DFT results

According to GGA-PBE, a 2D sheet of hafnium(IV) sulfide (uniaxial strain εyy = +0.75%, y in-plane and ⊥ shortest lattice vector) has an energy relative to the unstrained cell of 0.526 meV/atom and a uniaxial stress, positive in tension of 0.586 N/m.
At the GGA-PBEsol level, La2WO6 [I-42m] (+2% biaxial strain in the (001) plane, other dimensions held) shows an energy relative to the unstrained cell of 8.197 meV/atom and a mean in-plane stress, positive in tension of 4.109 GPa.